crystal; case; method; remark; net Bader charge of the titanium atom in the ground state [e]
clean rutile-TiO2(110) slab; "surface Ti atom (bonded to 5 O, and to Cl of the adsorbate; 1.3 Å below the adsorbate-free surface's top heavy atom; one of 2 alike) beside the adsorbed product of the step Si2Cl6 → SiCl3* + SiCl3* (SiCl3 = trichlorosilyl), at a coverage of 0.87/nm²"; r²SCAN on r²SCAN+rVV10 geometries; the product may have lower forms; 2.30